{"compound": "amorphous indium-lanthanum oxide with a cation ratio of In:La = 5:1", "method": "hybrid DFT (HSE06)", "remark": "a learned potential made the glass; not checked against measurements; this method's gaps are too narrow, to judge by measurements on In-Ga-Zn oxides; larger cells give narrower gaps", "computed band gap including tail states [eV]": 2.48}